First-principles data

## thermal ALD of Rh on Rh(111) using Rh(acac)3 and N<sub>2</sub>O, doses: 10 Pa for 2 s then 100 Pa for 10 s, with 5 s purges, acac: acetylacetonate
a mean-field microkinetic model on rev-vdW-DF2 (worse than guessing on published processes) results
remark: this model missed its lab check; the model has no sink for the precursor's carbon, so any that stays limits growth; no sign that the precursor is stable; rests on which adsorbates are assumed to crowd each other; the precursor may go on decomposing, so the real window may end far lower; the film may be impure
highest temperature of the ALD window (scanned from 50 to 400 °C): 400 °C